{"compound": "monoclinic Ra₃Fe₄MoO₁₂", "space_group": "No. 5", "method": "r2SCAN+U", "maximum local magnetic moment [μB]": 3.66, "saturation magnetic polarisation J_s [T]": 0.00, "lowest energy among non-FM spin configurations, referenced to FM [meV per magnetic atom]": -321}
{"compound": "rhombohedral Th₂Ni₁₇", "space_group": "No. 166", "method": "r2SCAN", "net spin moment [μB per atom]": 0.4}
{"compound": "MnS", "space_group": "P63/mmc", "method": "r2SCAN", "density [g/cm^3]": 4.25, "energy above the convex hull of competing phases [meV/atom]": 30, "cohesive energy [eV atom⁻¹]": 4.18, "experiment": "MnS (Fm-3m): density 3990 kg/m³ (298 K), cohesive energy 773.7 kJ/mol (298.15 K, atomisation enthalpy at 298 K)"}
{"compound": "rhombohedral Li₂OsNbO₆", "space_group": "No. 146", "method": "r2SCAN", "volume per atom [A^3/atom]": 10}